First-principles data

| formula | space group | system | method | remark | result |
|---|---|---|---|---|---|
| wurtzite GaN | - | N interstitial, charge +2, C1 but nearly Cs symmetry, local vibrational mode: the highest of 3, mainly a stretch of N-N | DFT-r2SCAN | - | isotopic shift in harmonic frequency on replacing the defect's ¹⁴N with ¹⁵N -30.1 1/cm; harmonic mode shift Δν on ¹⁵N labelling of one ¹⁴N site 1.19 Å away from the defect N -29.4 1/cm |
| SiH3Cl(a) → SiH2Cl(a) + H(a) step on the C49-TiSi2(021) slab terminated by Si (bulk cell with a < c < b) | - | - | optB88-vdW//rev-vdW-DF2 | not checked against measurements | energy of reaction with all species adsorbed separately -0.94 eV |
| pristine NiSi(010) in the Pnma setting with b as the smallest lattice parameter | - | Cl atom (bonded to Si of the surface) of reacted WOCl4 (split into Cl3OW (on Ni and Si) and Cl (on Si)), coverage = 0.89/nm2 | PBEsol ΔSCF on r2SCAN+rVV10 geometries | not checked against measurements; the thin slab distorts; the surface is metastable, as it has a lower form; other products may be lower | BE(Cl 2p3/2) + Φ(adsorbate-free surface) − BE(Cl 2p3/2, Cl bonded to W in WOCl4 gas) -2.81 eV |
| Si0.5Ge0.5(100)-(2×1), with one H on each dimer atom | - | etch step (*Ge)2(*SiH)GeH + HF(g) → (*Ge)(*SiH)GeHF + *GeH (HF breaking the Ge-Ge back bond), 1.22 nm² cell | transition-state theory on HSE06-D3(BJ)//r2SCAN+rVV10 | r2SCAN+rVV10 missed its lab check on barriers; one random arrangement of the alloy | lg(r/s⁻¹) per free surface site at 25 °C, starting from the gas at a pressure of 1 Torr -23.9; lg(r/s⁻¹) per free surface site at 250 °C, starting from the gas at a pressure of 1 Torr -12.3; lg(r/s⁻¹) per free surface site at 600 °C, starting from the gas at a pressure of 1 Torr -6.0; log10 of the surface reaction rate constant in s⁻¹ at 25 °C, from the adsorbed state -17.6; log10 of the surface reaction rate constant in s⁻¹ at 250 °C, from the adsorbed state -5.0 |
| Si(100)-(2×1):H,NH2 with one of each on every dimer and all NH2 along the same edge of the row | - | Cl atom (bonded to Al; one of 3 alike) of intact adsorbed AlCl3, coverage = 0.85/nm2 | HSE06 ΔSCF on r2SCAN+rVV10 geometries | its lab check passed, but had no case like this | Cl 2p3/2 core-electron binding energy (CEBE) from the adsorbate-free substrate's vacuum level on a scale anchored to one measured line 203.36 eV |
| organosilica glass (SiCOH) with Si:CH3 = 3:2 (model composition Si27C18O45H54) | - | reaction Si-CH3 + CH3OH → Si-OCH3 + CH4 of one molecule with one Si-CH3 bond, at one 1.84 Å bond picked for a low transition state and for a low product, with the attacked Si bonded to 3 O and 1 C, and the leaving C to 3 H and 1 Si at angles of 109°, 112° and 112° to the bond | rev-vdW-DF2 on r2SCAN+rVV10 geometries | the same calculation in r2SCAN+rVV10 missed its lab check on reaction energies; the glass is a bond-switching model | reaction energy (relative to the gas-phase molecule and pristine glass, by-product in the gas phase, negative if exothermic) -1.35 eV |
| gaseous Zr(NMe2)(OH)3 | - | name: (dimethylamido)trihydroxozirconium | B2GP-PLYP-D3(BJ)//ωB97X-D3(BJ) | not checked against measurements | vertical IP 8.04 eV; IE_ad 7.36 eV |
| benzotriazole adsorbed on amorphous Al2O3 with 7.2 OH per nm² | - | coverage 0.90 per nm², intact | r2SCAN+rVV10 | one small patch, and a learned potential made the glass; the surface is metastable, as it has a lower form | surface preparation energy (distortion to the adsorption geometry) 0.81 eV; E(adsorbate in adsorbed geometry) − E(relaxed free adsorbate) 0.23 eV; adsorbate-slab interaction energy, excluding deformation energies -2.57 eV; non-local van der Waals contribution to the adsorption energy -0.40 eV |
| Ta at the symmetric Σ5 (210)[001] tilt GB in Mo (bcc) | - | solute coverage 1.13 atoms/nm² | DFT-PBEsol | the same calculation in r2SCAN missed its lab check | lowest segregation energy E_seg,min with respect to the most stable solute site in bulk Mo (negative if bound) -0.13 eV |
| amorphous In-Ga-Zn oxide (In:Ga:Zn = 4:2:3) | - | O atom (neighbours Ga at 1.94 Å (which has 5 O), Ga at 2.00 Å (5 O), In at 2.18 Å (5 O), In at 2.22 Å (6 O)), defect-free, quenched sample 1, 1 eV broadening, energy scale calibrated to ZnO's measured peak | r2SCAN with a full core hole | such values missed their lab check; a learned potential made the glass | O K-edge onset energy (σ = 0.25 Mb) 532.24 eV; center of mass of the O K-edge XAS spectrum between 528 and 548 eV 538.92 eV; E_peak (O K-edge XAS, peak 1 of 4) 534.0 eV; O K-edge photoabsorption peak location (no. 2 of 4) 537.8 eV; E_peak (O K-edge absorption, peak 3 of 4) 541.0 eV; O K-edge XAS peak position (4th of 4 peaks) 547.1 eV |
| amorphous oxide of In and Zn in the atomic ratio 1:3 | - | Zn atom (bonded to 4 O; 3.18 Å from the defect) at an O vacancy (charge 0; the missing O was bonded to 2 In and 2 Zn; nearest metals Zn at 1.6 Å, In at 2.0 Å, Zn at 2.2 Å, In at 2.6 Å and Zn at 2.7 Å) | DFT-r2SCAN | not checked against measurements; a learned potential made the glass; it may ionize in a larger cell; with the core hole its sign may differ | Zn 1s binding energy shift in the initial-state approximation, relative to the Zn mean in the pristine film 0.17 eV; initial-state ΔBE(Zn 1s) vs. the same atom without the defect 0.02 eV |
| amorphous SiO2 with 4.1 OH per 100 Å² of surface | - | reaction O-H* + MoCl5 → O-MoCl4* + HCl at a full inhibitor layer of butanoic acid (bound by nPrCOOH + OH* → C4H7O2* + H2O; 3.4 per nm²), less one molecule per cell,, 1.45 nm² supercell | optB88-vdW//r2SCAN+rVV10 | not checked against measurements; an unconfirmed saddle; one patch of a glass that a learned potential made; the slab has a lower form | transition-state energy relative to the separated reactants -0.38 eV; Ea from the adsorbed state 0.94 eV; transition-state destabilization by the inhibitor (positive if raised), inhibited minus uninhibited surface at their respective best sites 0.24 eV |
| Pt in place of one Si atom 0.5 Å below the Si-terminated tetragonal MoSi2(112) surface | - | - | r2SCAN+rVV10 on rescaled rev-vdW-DF2 geometries | the same calculation in rev-vdW-DF2 missed its lab check on pure metals | substitution energy of Pt for Si relative to bulk Pt and bulk Si -0.21 eV; seg. energy (ref. like site at depth 4.4 Å, negative favors this site) -2.58 eV |
| amorphous InGaZnO4 (cooled at 270 K/ps) | - | mean spectrum of 32 random O atoms, defect-free, 1 eV broadening, energy scale calibrated to ZnO's measured peak | r2SCAN with a full core hole | not checked against measurements; a learned potential made the glass | cross-section at the top of the only O K-edge NEXAFS peak 0.92 Mb |
| orthorhombic ZrTi2O | Cmmm, #65 | structure optimized with r2SCAN, axes chosen so that b > a > c | DFT-PBEsol | - | G/A (ballistic) across (111) 0.507 ×10¹⁵ S/m² |
| amorphous InGaZnO_x (In/Ga/Zn molar ratio 1/3/6) | - | O atom (bonded to 1 Ga and 3 Zn; 2.90 Å from the defect) at interstitial H (charge +1; as a hydroxyl; nearest metals Zn at 2.4 Å, Ga at 2.4 Å, Ga at 2.5 Å, Ga at 2.5 Å and Zn at 2.6 Å) | DFT-r2SCAN | such values missed their lab check; a learned potential made the glass; includes a lasting rearrangement of the glass | C_Q(¹⁷O) 1.81 MHz; electric field gradient asymmetry parameter 0.46 |
| two-atom system of uncharged Ni and Lu in free space | - | lowest-energy spin-unrestricted solution found | scalar-relativistic r2SCAN | - | S² expectation value at an internuclear distance of 0.3 Å 8.75; S² expectation value at an internuclear distance of 0.35 Å 8.76; S² expectation value at an internuclear distance of 0.4 Å 8.76; S² expectation value at an internuclear distance of 0.45 Å 3.82; S² expectation value at an internuclear distance of 0.5 Å 3.76; S² expectation value at an internuclear distance of 0.6 Å 3.75 |
| cubic Cu | Fm-3m, #225 | substitutional Al-Mn pair (both on Cu sites), 108 atoms in the defect-free supercell | DFT-r2SCAN | this method missed its lab check on indium's pairs in Cu and Ag | binding energy of the lowest-energy configuration found (positive = attractive) 0.022 eV |
| bare AlN(10-10) | - | band of the C-H stretch of CH3 bonded to Al and Si (one mode per cell) at the reacting site after the step SiMe3(NMe2) → SiMe3* + NMe2*, 0.9 nm² cell | r2SCAN+rVV10 | the product may have lower forms | harmonic vibrational wavenumber ν̃ 3056 1/cm; Morse estimate of the anharmonic vibrational wave number 2925 1/cm; harmonic wavenumber after deuteration (H → D) 2248 1/cm |
| the gas-phase dissociation AsFBr → AsF + Br | - | - | CCSD(T)//ωB97X-D3(BJ) | not checked against measurements | bond dissociation energy at 0 K 2.63 eV |
| the aqueous cleavage of the Si-Si bond of Si(OH)-Si under the dimer of a nine-atom cage cut from Si(100) and capped with H (a cluster model of silicon) by water | - | 3 further explicit waters, in pure water, an alternative to the lowest path found, associative path | ωB97M-V/C-PCM//B3LYP-D4 | this method missed its lab check | Δ‡G at 25 °C (greatest increase from the reactants or any preceding local minimum) 101.7 kJ mol⁻¹ |
| zinc-blende BAs | - | Sn atom occupying an As lattice site, charge state -1 | PBEsol (partly with r2SCAN force constants) + T-matrix | not checked against measurements | frequency of resonant phonon scattering 3.7 THz |
| interstitial hydrogen in amorphous indium gallium zinc oxide (In:Ga:Zn = 5:1:6) | - | 162-atom supercell, sample 7, EF at the CBM, referenced to ½H2 | DD-PBE0 | a learned potential made the glass; not checked against measurements | formation energy of the energetically most favourable site, charge +1 -0.95 eV; minimum formation energy across sites in the -1 charge state, excluding non-hydride configurations at -1 0.45 eV |
| bilayer of WSSe (S-W-Se from the bottom) on MoSe2 with its upper layer shifted 5/12 of the cell's long diagonal from AbA AcA stacking | - | sites lettered from the bottom, anions in capitals, strained to a common lattice, AbA BaB is at 1/3 | r2SCAN+rVV10 | not checked against measurements | stacking energy relative to AbA BaB 9.71 meV per unit cell; interlayer distance between facing atomic planes 3.240 Å; electrostatic potential difference (vacuum above minus vacuum below) 670.5 mV |
| hexagonal Ti | P63/mmc, #194 | N atoms randomly occupying interstitial sites, 3.1 for every 100 atomic sites of the perfect crystal | r2SCAN on PBEsol geometries | - | approximate relative contribution of titanium to the PDOS at EF 100 %; approximate relative contribution of nitrogen to the PDOS at EF 0.0 % |
| an isolated pair of neutral Cr and Tc atoms | - | lowest electronic state found, classical scattering by the repulsive part of the potential, Cr striking Tc at rest, by laboratory energy | scalar-relativistic r2SCAN | not checked against measurements | nuclear stopping cross-section Sn(E) at E = 153 eV 244 eV Å²; nuclear stopping cross-section Sn(E) at E = 459 eV 482 eV Å²; nuclear stopping cross-section Sn(E) at E = 1531 eV 933 eV Å²; nuclear stopping cross-section Sn(E) at E = 4593 eV 1460 eV Å² |
| rutile GeO2 | P42/mnm, #136 | Mg atom occupying a Ge lattice site | DFT-r2SCAN | - | number of unpaired electrons in the -1 charge state 1; number of unpaired electrons in the -2 charge state 0.0 |
| Mo adatom on a free-standing 1H-WSe2 monolayer with two neighbouring V_Se2 column vacancies, top and bottom Se missing in each | - | - | HSE06+rVV10 on r2SCAN+rVV10 geometries | the same calculation in r2SCAN+rVV10 missed its lab check | Eb at the lowest-energy site, relative to the free atom (positive = bound) 4.75 eV; transition-state energy for penetration relative to the free atom -3.57 eV; energy at the global minimum site vs. adatom on the pristine sheet -3.99 eV; saddle-point energy for permeation through the sheet, relative to an adatom on the pristine sheet -2.81 eV |
| Al7BN8 | Cm | In on B's site, an ordered alloy | DD-RSH-CAM | - | most positive stable charge state 0.00 e |
| Si–N bond cleavage in Si(NH2)2(OH)-NHSiH3 (silicon nitride cluster model) via acid hydrolysis with aqueous H3O⁺ | - | with 3 extra explicit water molecules and 1 M etchant, via an associative route | ωB97M-V/C-PCM//B3LYP-D4 | this method missed its lab check; the change with temperature is unreliable; probably overstates the barrier, as another protonated group would leave first; ωB97M-V's Si-N barriers are far below those from measured etch rates | log10 of the reaction rate per bond in 1/s from the Eyring equation at 80 °C with 1 M etchant 4.3; log10 of the reaction rate per bond in 1/s from the Eyring equation at 160 °C with 1 M etchant 5.6 |
| interstitial O in amorphous In-Ga oxide (In:Ga = 1:5) | - | at a site where it rests at charge 0 as a peroxide ion, with O bonded to Ga at 1.91 Å, Ga at 2.04 Å, and O bonded to Ga at 2.08 Å, Ga at 2.21 Å | DD-PBE0 | a learned potential made the glass; not checked against measurements, and a related check on crystals missed; one site in one model; includes a lasting rearrangement of the glass | (0/2-) defect level below the bottom of the conduction band 1.72 eV; (0/2-) defect level above the top of the valence band 2.70 eV |
| electron-induced dipolar dissociation of gaseous ZrCl2Br into Br⁻ and ZrCl2⁺ | - | - | r2SCAN-D4//ωB97X-D3(BJ) | not checked against measurements | thermochemical threshold at 0 K 8.52 eV |